Relaxed structures from a DFT study of Si on B's site beside an adatom of H in free-standing monolayer h-BN

They can include metastable forms and reference structures, such as a clean host or a free molecule. Learned potentials proposed many of the starting structures, and made any amorphous part.

A slab (B80HN81Si, charge +2), relaxed in r2SCAN+rVV10:
163
Lattice="22.4948 0 0 -11.2474 19.4811 0 0 0 16" pbc="T T F"
B 10.001 0.002 6.832
B 12.492 0.003 6.847
N 9.998 1.443 6.815
N 12.497 1.444 6.824
B 8.752 2.167 6.841
B 11.246 2.167 6.799
N 8.748 3.607 6.815
N 11.247 3.607 6.777
N 13.745 3.607 6.829
B 7.504 4.331 6.848
B 9.998 4.33 6.778
B 12.493 4.33 6.785
N 7.499 5.771 6.816
N 9.997 5.771 6.764
N 12.496 5.771 6.772
N 14.993 5.771 6.841
B 6.254 6.495 6.847
B 8.75 6.492 6.783
B 11.246 6.492 6.765
B 13.742 6.493 6.798
N 6.25 7.935 6.83
N 8.748 7.935 6.79
N 11.246 7.934 6.782
N 13.744 7.934 6.804
B 7.5 8.654 6.818
B 9.997 8.652 6.802
B 12.495 8.652 6.808
B 14.992 8.655 6.832
B 0 17.317 6.847
N 0.001 18.76 6.831
B 7.513 0.003 6.926
N 7.5 1.444 6.91
N 14.994 1.445 6.947
B 13.738 2.169 6.859
N 6.251 3.608 6.933
B 14.986 4.333 6.874
N 5.001 5.772 6.914
B 3.76 6.504 6.938
B 16.237 6.496 6.876
N -3.754 7.939 6.91
N 1.251 7.939 6.943
N 3.752 7.939 6.889
N 16.243 7.935 6.852
B -2.504 8.663 6.91
B 0 8.664 6.925
B 2.503 8.663 6.899
B 5.003 8.659 6.855
B 17.49 8.66 6.871
N -5.001 10.099 6.863
N -2.5 10.101 6.874
N 0 10.101 6.882
N 2.501 10.102 6.875
N 5 10.1 6.861
N 7.499 10.099 6.853
N 9.997 10.098 6.856
N 12.495 10.097 6.858
N 14.994 10.098 6.858
B -3.751 10.821 6.867
B -1.25 10.824 6.869
B 1.251 10.824 6.873
B 3.751 10.821 6.874
B 6.249 10.815 6.878
B 8.748 10.811 6.89
B 11.247 10.809 6.898
B 13.745 10.812 6.889
B 16.245 10.816 6.874
N -6.248 12.26 6.913
N -3.75 12.264 6.873
N -1.249 12.265 6.857
N 1.251 12.266 6.866
N 3.751 12.266 6.894
N 6.249 12.261 6.934
B -4.996 12.98 6.909
B -2.498 12.985 6.865
B 0.001 12.987 6.859
B 2.499 12.986 6.887
B 4.997 12.98 6.939
N -4.998 14.427 6.947
N -2.499 14.43 6.871
N 0.002 14.431 6.857
N 2.502 14.431 6.903
B -3.744 15.148 6.913
B -1.248 15.151 6.857
B 1.249 15.151 6.876
N -3.746 16.594 6.926
N -1.248 16.595 6.851
N 1.252 16.596 6.872
B -2.493 17.316 6.877
B 2.493 17.317 6.917
N -2.496 18.76 6.868
N 2.497 18.76 6.903
B 14.978 0.005 6.974
B 6.262 2.171 6.981
B 16.225 2.175 7.03
N 16.241 3.609 6.974
B 5.012 4.336 6.982
B 17.477 4.34 7.028
N 2.506 5.783 7.028
N 17.49 5.773 6.953
B -1.256 6.51 7.041
B 1.256 6.509 7.024
B 18.732 6.507 6.971
N -1.252 7.939 6.953
N 8.748 12.26 6.979
N 11.246 12.258 7
N 13.745 12.259 6.967
B 7.494 12.966 7.003
B 12.498 12.963 7.048
B 15.001 12.968 6.978
N 5 14.429 6.998
B -6.237 15.137 7.038
B 3.744 15.148 6.962
N 3.75 16.596 6.986
B -4.982 17.313 7.012
N -4.986 18.758 7.017
B 5.041 0.005 7.139
N 5.006 1.445 7.118
N 3.755 3.611 7.12
B 2.525 4.362 7.143
N -2.509 5.784 7.063
N -0.001 5.783 7.107
B 9.997 12.962 7.058
N -7.492 14.415 7.067
N 7.493 14.417 7.114
B 6.238 15.135 7.103
N -6.24 16.587 7.101
B 4.98 17.314 7.092
N 4.986 18.76 7.093
B 17.444 0.011 7.234
N 17.484 1.447 7.196
B 3.778 2.18 7.224
N 18.734 3.614 7.18
B 19.966 4.367 7.194
N 9.996 14.416 7.218
N 12.498 14.416 7.196
B 13.766 15.106 7.203
N 6.243 16.591 7.197
B 18.704 2.191 7.304
N 1.265 3.646 7.305
B 0.002 4.37 7.262
B 8.732 15.1 7.251
B 11.25 15.101 7.321
B -7.461 17.296 7.263
N -7.456 18.752 7.305
N -1.271 3.65 7.353
N -8.721 16.554 7.359
B 7.457 17.292 7.387
B 2.609 0.007 7.512
N 2.512 1.449 7.455
B 1.311 2.254 7.51
N 8.724 16.558 7.465
N 7.454 18.756 7.456
N 19.973 1.456 7.578
B -1.306 2.268 7.588
N 11.249 16.569 7.589
B -9.934 17.215 7.596
B 19.838 0.047 7.698
B 9.96 17.156 7.706
N -0.006 1.614 7.781
N -9.851 18.669 7.787
Si 0.049 0.028 8.036
N 9.82 18.658 8.244
H 9.585 18.528 9.236

A slab (B80HN81Si), relaxed in r2SCAN+rVV10:
163
Lattice="22.4948 0 0 -11.2474 19.4811 0 0 0 16" pbc="T T F"
B 9.998 0 6.526
B 12.497 0 6.524
N 9.997 1.443 6.533
N 12.498 1.443 6.531
B 11.248 2.165 6.527
N 11.248 3.608 6.527
B 9.998 4.329 6.535
B 12.498 4.329 6.534
N 9.998 5.772 6.529
N 12.498 5.772 6.529
B 8.748 6.493 6.538
B 11.248 6.493 6.527
B 13.747 6.493 6.537
N 6.249 7.936 6.54
N 8.749 7.936 6.533
N 11.248 7.937 6.532
N 13.747 7.936 6.533
N 16.246 7.936 6.54
B -4.999 8.658 6.534
B -2.5 8.658 6.536
B 0 8.658 6.539
B 2.5 8.658 6.537
B 5 8.658 6.534
B 7.499 8.658 6.535
B 9.998 8.658 6.54
B 12.497 8.658 6.541
B 14.997 8.658 6.536
N -4.999 10.101 6.518
N -2.499 10.101 6.504
N 0 10.101 6.499
N 2.5 10.101 6.503
N 5 10.101 6.516
N 7.499 10.101 6.54
N 14.996 10.101 6.543
B -6.249 10.822 6.536
B -3.749 10.822 6.506
B -1.25 10.822 6.491
B 1.25 10.823 6.49
B 3.75 10.822 6.504
B 6.249 10.822 6.533
N -3.749 12.265 6.504
N -1.25 12.266 6.477
N 1.25 12.266 6.476
N 3.75 12.265 6.499
N 6.249 12.264 6.549
B -4.999 12.986 6.537
B -2.499 12.987 6.49
B 0 12.987 6.473
B 2.5 12.987 6.487
B 4.999 12.987 6.531
N -2.499 14.43 6.496
N 0 14.43 6.473
N 2.5 14.43 6.492
B -3.749 15.152 6.536
B -1.25 15.152 6.486
B 1.25 15.152 6.484
B 3.749 15.152 6.53
N -1.249 16.595 6.496
N 1.25 16.595 6.494
B -2.499 17.317 6.529
B 0 17.317 6.497
B 2.499 17.317 6.526
N -2.498 18.76 6.544
N 0 18.76 6.508
N 2.499 18.76 6.541
B 7.501 0 6.601
B 14.994 0 6.597
N 7.498 1.443 6.61
N 14.998 1.443 6.606
B 8.747 2.165 6.564
B 13.748 2.165 6.561
N 8.748 3.607 6.559
N 13.748 3.607 6.556
N 16.246 3.607 6.649
B 7.498 4.329 6.588
B 14.997 4.329 6.585
N 4.999 5.771 6.616
N 7.499 5.771 6.562
N 14.997 5.771 6.559
N 17.496 5.771 6.612
B -3.751 6.496 6.606
B -1.25 6.496 6.635
B 1.251 6.496 6.637
B 3.752 6.496 6.609
B 6.249 6.493 6.57
B 16.247 6.492 6.568
N -3.75 7.937 6.551
N -1.25 7.937 6.561
N 1.25 7.937 6.562
N 3.75 7.937 6.552
N 9.998 10.101 6.565
N 12.497 10.101 6.567
B 8.749 10.823 6.571
B 11.248 10.823 6.594
B 13.746 10.823 6.574
N -6.248 12.264 6.555
N 8.749 12.266 6.616
N 13.746 12.266 6.621
B -7.497 12.984 6.612
B 7.498 12.984 6.605
N -4.998 14.429 6.561
N 4.999 14.43 6.553
B -6.246 15.149 6.636
B 6.247 15.149 6.628
N -3.748 16.595 6.556
N 3.749 16.595 6.55
B -4.996 17.316 6.631
B 4.997 17.316 6.625
B 6.248 2.165 6.683
B 16.248 2.165 6.678
N 6.249 3.608 6.654
B 4.999 4.328 6.687
B 17.496 4.328 6.681
N -2.502 5.777 6.66
N 0 5.777 6.689
N 2.503 5.777 6.664
N 11.248 12.265 6.66
B 9.999 12.987 6.688
B 12.497 12.987 6.691
N -7.495 14.425 6.666
N 7.496 14.425 6.658
N -6.244 16.592 6.688
N 6.245 16.592 6.679
N -4.993 18.759 6.657
N 4.994 18.759 6.652
B 5.012 0 6.778
B 17.484 0 6.771
N 5.001 1.444 6.795
N 17.495 1.444 6.788
N 3.752 3.608 6.798
N 18.744 3.608 6.792
B -2.506 4.34 6.777
B 0 4.342 6.832
B 2.507 4.34 6.782
N 9.998 14.428 6.797
N 12.497 14.428 6.801
B -8.742 15.14 6.784
B 8.742 15.14 6.778
B -7.487 17.31 6.831
B 7.488 17.31 6.823
B 3.751 2.165 6.907
B 18.745 2.165 6.9
N -1.258 3.63 6.894
N 1.259 3.63 6.897
B 11.248 15.15 6.908
N -8.733 16.576 6.898
N 8.734 16.576 6.891
N -7.474 18.756 6.895
N 7.475 18.756 6.887
N 2.509 1.448 7.128
N 19.987 1.448 7.121
N 11.248 16.584 7.127
B 9.963 17.281 7.149
B 8.7 19.468 7.146
B -1.263 2.212 7.15
B 1.263 2.212 7.154
B -9.963 17.281 7.153
B -8.7 19.468 7.153
N 0 1.58 7.419
N -9.879 18.691 7.418
N 9.879 18.691 7.413
Si -0.001 -0.001 8.043
H 11.244 19.478 9.527

A slab (B80HN81Si, charge +1, net moment 1 μB), relaxed in r2SCAN+rVV10:
163
Lattice="22.4948 0 0 -11.2474 19.4811 0 0 0 16" pbc="T T F"
H 10.432 19.008 6.961
N 9.971 18.744 7.839
N 14.993 5.774 7.949
B 16.24 6.498 7.945
N -3.75 7.942 7.947
N 13.746 7.936 7.946
N 16.245 7.938 7.939
B -5.001 8.661 7.941
B 14.995 8.657 7.941
N -4.998 10.101 7.942
N 14.997 10.099 7.942
B -6.247 10.819 7.944
B -3.747 10.823 7.948
B 13.748 10.815 7.95
N 5.001 14.429 7.948
B 6.245 15.142 7.945
N 3.75 16.596 7.95
N 6.249 16.594 7.934
N 8.741 16.575 7.948
B 4.989 17.317 7.946
B 7.483 17.307 7.931
N 7.478 18.763 7.946
B 9.999 0.002 8.006
B 12.492 0.003 7.972
B 14.982 0.005 7.96
B 17.464 0.011 7.967
B 19.914 0.036 7.958
N 9.997 1.444 8.009
N 12.494 1.445 7.972
N 14.992 1.446 7.96
N 17.49 1.449 7.98
B 8.749 2.166 8.039
B 11.244 2.167 7.988
B 13.738 2.169 7.963
B 16.232 2.175 7.966
B 18.725 2.185 8.023
N 8.747 3.608 8.032
N 11.245 3.608 7.984
N 13.743 3.61 7.96
N 16.241 3.612 7.963
N 18.739 3.617 8.007
B 9.996 4.33 8
B 12.492 4.331 7.967
B 14.988 4.335 7.956
B 17.484 4.34 7.972
B -2.513 4.354 8.019
N -2.504 5.784 7.981
N 7.498 5.771 8.029
N 9.997 5.771 7.989
N 12.495 5.772 7.961
N 17.492 5.777 7.953
B -3.756 6.505 7.957
B -1.25 6.506 8.001
B 6.251 6.493 8.033
B 8.748 6.491 7.998
B 11.245 6.492 7.969
B 13.743 6.494 7.951
N -1.249 7.942 7.974
N 1.252 7.941 8.007
N 3.752 7.938 8.015
N 6.249 7.934 8.002
N 8.748 7.934 7.981
N 11.247 7.934 7.961
B -2.5 8.664 7.955
B 0.002 8.664 7.982
B 2.503 8.662 7.999
B 5.002 8.657 7.997
B 7.499 8.653 7.983
B 9.997 8.652 7.967
B 12.496 8.653 7.952
N -2.498 10.103 7.951
N 0.002 10.104 7.968
N 2.502 10.103 7.977
N 5 10.1 7.976
N 7.499 10.097 7.969
N 9.998 10.096 7.961
N 12.498 10.097 7.952
B -1.248 10.825 7.959
B 1.252 10.825 7.969
B 3.751 10.822 7.971
B 6.249 10.816 7.967
B 8.748 10.812 7.963
B 11.248 10.812 7.959
N -6.244 12.261 7.954
N -3.746 12.266 7.955
N -1.247 12.267 7.96
N 1.253 12.267 7.963
N 3.751 12.266 7.961
N 6.249 12.261 7.959
N 8.749 12.259 7.961
N 11.249 12.258 7.968
N 13.75 12.259 7.961
B -7.492 12.975 7.966
B -4.994 12.984 7.963
B -2.496 12.987 7.963
B 0.002 12.988 7.963
B 2.501 12.987 7.96
B 4.999 12.982 7.956
B 7.496 12.971 7.959
B 10 12.969 7.97
B 12.501 12.971 7.979
N -7.489 14.42 7.992
N -4.993 14.428 7.985
N -2.496 14.43 7.976
N 0.003 14.431 7.967
N 2.502 14.431 7.956
N 7.496 14.42 7.957
N 10 14.421 7.985
N 12.502 14.42 8.016
B -8.732 15.127 8.03
B -6.238 15.145 8.013
B 8.742 15.117 7.97
B 11.255 15.123 8.03
B -3.743 15.15 7.993
B -1.246 15.152 7.977
B 1.25 15.152 7.963
B 3.747 15.15 7.95
N -3.743 16.594 8.019
N -1.247 16.596 7.987
N 1.251 16.596 7.966
B 9.988 17.227 7.961
B -2.494 17.317 8.011
B 0.001 17.318 7.979
B 2.495 17.318 7.959
N -2.496 18.76 8.026
N 0 18.761 7.984
N 2.495 18.761 7.962
N 4.989 18.762 7.957
B 7.507 0.002 8.067
N 7.499 1.444 8.078
N 19.992 1.452 8.083
B 6.254 2.167 8.13
N -1.26 3.638 8.106
N 6.25 3.608 8.109
B 5.004 4.331 8.126
B 7.5 4.33 8.056
B 0.004 4.353 8.137
N 0.001 5.783 8.057
N 2.504 5.78 8.087
N 5 5.771 8.071
B 1.255 6.504 8.051
B 3.756 6.499 8.057
N -8.727 16.57 8.116
N -6.238 16.59 8.07
N 11.254 16.587 8.089
B -7.475 17.307 8.148
B -4.986 17.315 8.063
N -4.99 18.759 8.098
B 5.021 0.002 8.178
N 5.001 1.443 8.206
B -1.268 2.226 8.242
N 1.256 3.63 8.226
N 3.751 3.608 8.201
B 2.512 4.346 8.17
B -9.953 17.27 8.249
N -7.475 18.753 8.235
B 3.758 2.169 8.279
N 2.499 1.443 8.425
B 1.268 2.213 8.41
B -8.697 19.472 8.415
N -0.024 1.558 8.542
N -9.91 18.681 8.547
Si 11.161 19.432 9.039

A slab (B80HN81Si, charge +1, net moment 1 μB), relaxed in r2SCAN+rVV10:
163
Lattice="22.4948 0 0 -11.2474 19.4811 0 0 0 16" pbc="T T F"
B 9.998 0.001 6.913
B 12.494 0.002 6.925
N 9.998 1.444 6.911
N 12.498 1.444 6.92
B 8.749 2.166 6.931
B 11.246 2.166 6.904
B 13.743 2.167 6.947
N 8.748 3.608 6.916
N 11.247 3.608 6.891
N 13.747 3.608 6.927
B 7.5 4.33 6.939
B 9.997 4.329 6.89
B 12.495 4.33 6.895
N 7.498 5.771 6.908
N 9.998 5.772 6.876
N 12.497 5.772 6.878
N 14.996 5.771 6.916
B 6.25 6.493 6.918
B 8.749 6.493 6.883
B 11.247 6.493 6.871
B 13.745 6.493 6.886
B 16.244 6.493 6.925
N -3.75 7.935 6.915
N -1.25 7.935 6.93
N 1.251 7.935 6.927
N 3.751 7.936 6.911
N 6.249 7.935 6.891
N 8.748 7.936 6.876
N 11.247 7.936 6.871
N 13.746 7.936 6.877
N 16.246 7.935 6.894
B -5 8.658 6.892
B -2.5 8.658 6.902
B 0.001 8.659 6.907
B 2.501 8.658 6.901
B 5.001 8.657 6.892
B 7.499 8.656 6.885
B 9.998 8.656 6.881
B 12.496 8.656 6.881
B 14.995 8.657 6.883
N -5 10.1 6.877
N -2.5 10.1 6.87
N 0.001 10.1 6.87
N 2.501 10.101 6.875
N 5.001 10.101 6.885
N 7.5 10.101 6.898
N 9.998 10.101 6.91
N 12.496 10.101 6.907
N 14.995 10.101 6.891
B -6.249 10.821 6.891
B -3.75 10.822 6.87
B -1.249 10.822 6.862
B 1.251 10.822 6.867
B 3.75 10.821 6.881
B 6.249 10.819 6.904
B 8.749 10.818 6.928
B 11.248 10.818 6.938
B 13.746 10.82 6.919
N -6.25 12.265 6.914
N -3.75 12.266 6.872
N -1.249 12.266 6.855
N 1.252 12.266 6.862
N 3.752 12.267 6.893
N 6.25 12.265 6.938
B -4.998 12.986 6.905
B -2.499 12.987 6.866
B 0.001 12.987 6.86
B 2.5 12.987 6.884
B 4.999 12.984 6.935
N -5 14.43 6.935
N -2.499 14.431 6.879
N 0.002 14.431 6.869
N 2.503 14.432 6.905
B -3.748 15.151 6.916
B -1.249 15.152 6.877
B 1.25 15.152 6.892
N -3.749 16.595 6.94
N -1.249 16.596 6.891
N 1.252 16.596 6.907
B -2.498 17.317 6.917
B 0 17.317 6.899
B 2.497 17.318 6.949
N -2.498 18.76 6.929
N 0.001 18.76 6.907
B 7.504 0.002 6.976
B 14.987 0.003 7.015
N 7.498 1.444 6.976
N 14.997 1.444 7.007
B 6.252 2.167 7.038
N 6.249 3.607 7.004
N 16.245 3.607 7.024
B 5.003 4.33 7.033
B 14.993 4.331 6.951
N -2.502 5.773 7.035
N 2.502 5.775 7.02
N 4.999 5.77 6.965
N 17.496 5.769 6.978
B -3.753 6.497 6.973
B -1.251 6.498 7.007
B 1.253 6.498 7
B 3.754 6.496 6.962
N 8.75 12.266 6.988
N 11.247 12.265 7.011
N 13.744 12.266 6.972
B -7.497 12.982 6.97
B 7.497 12.977 6.999
B 12.497 12.981 7.043
N -7.498 14.427 7.035
N 5.002 14.432 6.982
B -6.245 15.148 7.011
B 3.748 15.151 6.958
N 3.752 16.597 6.989
B -4.993 17.316 7.009
N -4.994 18.76 7.03
N 2.5 18.761 6.957
B 5.017 0.003 7.137
N 5 1.444 7.145
B 16.238 2.17 7.07
N 3.751 3.607 7.141
B 2.511 4.342 7.131
B 17.49 4.332 7.052
N 0 5.774 7.061
B 9.999 12.977 7.056
N 7.498 14.426 7.083
B 6.245 15.144 7.072
N -6.247 16.593 7.066
B 4.99 17.316 7.079
N 4.995 18.761 7.094
B 17.468 0.008 7.215
N 17.494 1.445 7.197
B 3.759 2.17 7.247
N 18.744 3.605 7.169
B -2.508 4.344 7.157
B 0.003 4.346 7.202
N 9.999 14.427 7.187
N 12.495 14.429 7.163
B -8.74 15.136 7.154
B 8.741 15.123 7.207
N 6.25 16.595 7.155
B -7.482 17.31 7.205
B 18.73 2.176 7.29
N -1.259 3.624 7.282
N 1.258 3.626 7.251
B 11.25 15.132 7.284
N -8.738 16.578 7.282
B 7.476 17.303 7.323
N -7.478 18.757 7.254
N 8.737 16.574 7.39
N 7.475 18.76 7.394
N 2.506 1.447 7.465
N 19.988 1.446 7.539
B -1.26 2.223 7.547
B 1.274 2.217 7.494
N 11.247 16.586 7.536
B -9.952 17.278 7.546
B -8.69 19.475 7.495
B 19.894 0.031 7.648
B 9.974 17.212 7.646
N 0 1.566 7.781
N -9.891 18.697 7.78
N 9.824 18.658 8.217
Si 0.123 0.07 8.554
H 9.442 18.437 9.145

A slab (B80HN81Si, charge +1, net moment 1 μB), relaxed in r2SCAN+rVV10:
163
Lattice="22.4948 0 0 -11.2474 19.4811 0 0 0 16" pbc="T T F"
B 9.998 0 6.548
B 12.497 0 6.545
N 9.998 5.772 6.545
N 12.497 5.772 6.544
B 11.247 6.493 6.539
B 13.747 6.493 6.549
N 6.249 7.936 6.547
N 8.748 7.936 6.54
N 11.247 7.936 6.538
N 13.747 7.936 6.539
N 16.246 7.936 6.545
B -5 8.658 6.536
B -2.5 8.658 6.538
B 0 8.658 6.54
B 2.5 8.658 6.539
B 5 8.658 6.537
B 7.498 8.658 6.539
B 9.998 8.658 6.544
B 12.497 8.658 6.544
B 14.996 8.658 6.538
N -4.999 10.101 6.517
N -2.5 10.101 6.503
N 0 10.101 6.5
N 2.5 10.101 6.503
N 4.999 10.1 6.516
N 7.499 10.101 6.54
N 14.996 10.101 6.54
B -6.249 10.822 6.533
B -3.749 10.822 6.505
B -1.25 10.822 6.491
B 1.25 10.822 6.491
B 3.749 10.822 6.504
B 6.249 10.822 6.532
N -3.749 12.265 6.502
N -1.25 12.265 6.479
N 1.25 12.265 6.478
N 3.749 12.265 6.5
N 6.248 12.264 6.547
B -4.999 12.986 6.535
B -2.5 12.987 6.491
B 0 12.987 6.476
B 2.499 12.987 6.489
B 4.999 12.986 6.531
N -2.499 14.43 6.501
N 0 14.43 6.48
N 2.499 14.43 6.497
B -3.749 15.151 6.54
B -1.25 15.152 6.494
B 1.25 15.152 6.492
B 3.749 15.151 6.536
N -1.25 16.595 6.509
N 1.249 16.595 6.507
B -2.499 17.316 6.544
B 0 17.316 6.513
B 2.499 17.316 6.54
N 0 18.76 6.528
B 7.502 0 6.622
B 14.993 0 6.616
N 7.498 1.443 6.634
N 9.997 1.443 6.558
N 12.497 1.443 6.555
N 14.997 1.443 6.628
B 8.747 2.164 6.589
B 11.247 2.164 6.552
B 13.747 2.164 6.585
N 8.748 3.607 6.582
N 11.247 3.607 6.55
N 13.747 3.607 6.579
B 7.498 4.328 6.609
B 9.997 4.329 6.556
B 12.497 4.329 6.554
B 14.997 4.328 6.604
N 4.999 5.771 6.629
N 7.498 5.771 6.578
N 14.996 5.771 6.574
N 17.496 5.771 6.625
B -3.751 6.496 6.614
B -1.251 6.496 6.64
B 1.251 6.496 6.642
B 3.751 6.496 6.617
B 6.248 6.492 6.582
B 8.748 6.493 6.551
B 16.246 6.492 6.578
N -3.75 7.937 6.555
N -1.25 7.937 6.564
N 1.25 7.937 6.565
N 3.75 7.937 6.557
N 9.998 10.101 6.564
N 12.497 10.101 6.565
B 8.749 10.823 6.569
B 11.247 10.823 6.591
B 13.746 10.823 6.57
N -6.248 12.264 6.55
N 8.749 12.266 6.613
N 13.746 12.266 6.615
B -7.497 12.984 6.606
B 7.497 12.984 6.603
N -4.998 14.429 6.561
N 4.998 14.429 6.556
B -6.247 15.149 6.636
B 6.247 15.149 6.63
N -3.748 16.594 6.566
N 3.748 16.594 6.561
B -4.996 17.315 6.641
B 4.996 17.316 6.635
N -2.498 18.759 6.565
N 2.498 18.759 6.56
B 6.248 2.165 6.703
B 16.247 2.165 6.696
N 6.249 3.607 6.674
N 16.246 3.607 6.668
B 4.999 4.328 6.701
B 17.496 4.328 6.696
N -2.502 5.777 6.669
N 0 5.777 6.695
N 2.502 5.777 6.671
N 11.247 12.265 6.654
B 9.998 12.987 6.683
B 12.496 12.987 6.684
N -7.495 14.425 6.661
N 7.495 14.425 6.657
N -6.244 16.592 6.692
N 6.244 16.592 6.686
N -4.993 18.759 6.673
N 4.993 18.759 6.666
B 5.012 0 6.788
B 17.483 0 6.781
N 5.001 1.444 6.807
N 17.494 1.444 6.801
N 3.751 3.608 6.807
N 18.743 3.608 6.802
B -2.506 4.34 6.785
B 0 4.341 6.835
B 2.506 4.34 6.788
N 9.998 14.428 6.79
N 12.497 14.428 6.792
B -8.742 15.14 6.777
B 8.742 15.14 6.773
B -7.487 17.31 6.831
B 7.487 17.31 6.825
B 3.75 2.165 6.913
B 18.744 2.165 6.908
N -1.259 3.63 6.897
N 1.258 3.63 6.898
B 11.247 15.15 6.899
N -8.733 16.575 6.89
N 8.733 16.575 6.886
N -7.474 18.755 6.896
N 7.474 18.755 6.89
N 2.508 1.447 7.125
N 19.986 1.447 7.121
B -1.262 2.211 7.148
B 1.262 2.211 7.15
N 11.247 16.584 7.115
B -9.963 17.282 7.143
B 9.963 17.281 7.14
B -8.701 19.468 7.148
B 8.701 19.467 7.144
N 0 1.578 7.411
N -9.881 18.69 7.409
N 9.88 18.69 7.406
Si -11.248 19.479 8.044
H 11.245 19.476 9.524

A slab (B80HN81Si, charge +2), relaxed in HSE06:
163
Lattice="22.4557 0 0 -11.2278 19.4472 0 0 0 16" pbc="T T F"
B 11.226 2.164 6.841
N 11.227 3.602 6.82
B 9.981 4.323 6.82
B 12.471 4.324 6.824
N 9.98 5.762 6.805
N 12.474 5.762 6.808
B 8.735 6.482 6.819
B 11.226 6.481 6.8
B 13.717 6.482 6.825
N 8.733 7.921 6.819
N 11.227 7.921 6.808
N 13.721 7.921 6.823
B 7.487 8.64 6.838
B 9.98 8.638 6.824
B 12.473 8.638 6.826
B 14.966 8.64 6.844
B 9.984 0.003 6.871
B 12.47 0.004 6.882
N 7.488 1.442 6.939
N 9.981 1.442 6.856
N 12.474 1.442 6.865
B 8.738 2.165 6.877
B 13.714 2.166 6.894
N 8.733 3.602 6.854
N 13.721 3.602 6.865
B 7.492 4.325 6.883
B 14.959 4.327 6.9
N 4.993 5.763 6.937
N 7.486 5.762 6.852
N 14.967 5.762 6.864
B 6.244 6.484 6.874
B 16.209 6.486 6.89
N -3.747 7.926 6.912
N -1.249 7.926 6.949
N 1.249 7.926 6.941
N 3.746 7.926 6.897
N 6.239 7.922 6.851
N 16.215 7.922 6.862
B -2.499 8.649 6.91
B 0 8.65 6.921
B 2.499 8.648 6.899
B 4.995 8.645 6.865
B 17.459 8.645 6.876
N -4.992 10.083 6.866
N -2.496 10.084 6.875
N 0 10.085 6.879
N 2.497 10.085 6.87
N 4.992 10.084 6.862
N 7.486 10.082 6.861
N 9.98 10.081 6.865
N 12.474 10.081 6.864
N 14.968 10.081 6.861
B -3.744 10.803 6.869
B -1.248 10.806 6.868
B 1.249 10.806 6.867
B 3.744 10.803 6.868
B 6.238 10.797 6.877
B 8.733 10.793 6.892
B 11.227 10.791 6.9
B 13.721 10.794 6.889
B 16.217 10.797 6.875
N -6.237 12.239 6.91
N -3.743 12.243 6.875
N -1.247 12.245 6.858
N 1.249 12.245 6.86
N 3.745 12.245 6.884
N 6.238 12.241 6.924
B -4.987 12.958 6.908
B -2.494 12.964 6.869
B 0.001 12.965 6.858
B 2.495 12.964 6.879
B 4.988 12.958 6.928
N -4.988 14.402 6.948
N -2.494 14.405 6.88
N 0.002 14.406 6.863
N 2.498 14.407 6.899
B -3.737 15.122 6.922
B -1.245 15.125 6.87
B 1.247 15.126 6.881
N -3.739 16.565 6.942
N -1.246 16.567 6.875
N 1.249 16.568 6.889
B -2.488 17.287 6.903
B 0 17.288 6.874
B 2.488 17.288 6.931
N -2.49 18.728 6.902
N 0.001 18.728 6.868
N 2.492 18.729 6.928
B 7.501 0.004 6.953
B 14.951 0.006 6.993
N 14.967 1.443 6.972
B 6.252 2.168 7.003
B 16.197 2.172 7.045
N 6.24 3.603 6.961
N 16.212 3.603 6.991
B 5.004 4.33 7.003
B 17.447 4.333 7.036
N 2.502 5.774 7.032
N 17.46 5.763 6.96
B -1.254 6.5 7.036
B 1.254 6.499 7.023
B 3.754 6.494 6.95
B 18.699 6.496 6.973
N 8.733 12.24 6.969
N 11.227 12.238 6.988
N 13.721 12.239 6.958
B 7.481 12.945 6.99
B 9.979 12.94 7.042
B 12.476 12.942 7.032
B 14.976 12.946 6.97
N 4.991 14.405 6.985
B -6.226 15.111 7.033
B 3.737 15.122 6.956
N 3.743 16.567 6.987
B -4.973 17.284 7.022
N -4.976 18.726 7.033
B 5.033 0.006 7.144
N 4.997 1.443 7.128
N 3.749 3.606 7.128
B 2.521 4.356 7.145
N -2.505 5.775 7.058
N -0.001 5.774 7.1
N -7.479 14.39 7.054
N 7.48 14.393 7.094
B 6.227 15.109 7.087
N -6.228 16.559 7.097
B 4.971 17.285 7.088
N 4.977 18.728 7.097
B 17.413 0.012 7.23
N 17.454 1.445 7.197
B 3.771 2.177 7.226
N 18.702 3.608 7.177
B 19.931 4.361 7.187
N 9.978 14.393 7.192
N 12.475 14.393 7.171
B 8.717 15.075 7.227
B 13.742 15.08 7.181
N 6.232 16.563 7.182
B -7.449 17.267 7.248
B 18.673 2.187 7.298
N -1.269 3.644 7.338
N 1.263 3.641 7.296
B 0.002 4.363 7.252
B 11.23 15.077 7.292
N -8.707 16.526 7.332
N -7.443 18.72 7.293
N 2.507 1.447 7.441
N 8.708 16.53 7.436
B 7.444 17.262 7.366
N 7.442 18.724 7.439
B 2.604 0.007 7.491
B 1.308 2.252 7.493
N 19.94 1.453 7.559
B -1.304 2.265 7.567
N 11.228 16.542 7.553
B -9.918 17.186 7.561
B 19.805 0.045 7.676
B 9.942 17.129 7.672
N -9.834 18.636 7.75
N -0.006 1.613 7.754
Si 0.049 0.028 7.99
N 9.804 18.625 8.205
H 9.585 18.495 9.2
